[r2SCAN] Ti₂NbSn(110) surface (Fm3̄m, no. 225), slab: large: H adsorption energy (r2SCAN) = -1.277 eV
[HSE06] SrYF₅ (C2/c, no. 15): calculated min. direct gap = 9.49 eV
[r2SCAN] TmOs₂Si₂(001) surface (I4/mmm, no. 139): workfunction = 2.67 eV
[r2SCAN] Sc₃GaO₆(332) surface (Ia3̄, no. 206): surface energy = 1.22 J/m2